1. Lu4ZrTi3O14 (R-3m): hybrid DFT (HSE06) (remark: doubtful: it includes the strain energy of another functional's geometry) mixing energy relative to Lu2Ti2O7 and Lu2Zr2O7 in the Fd-3m structure 0.241 meV atom⁻¹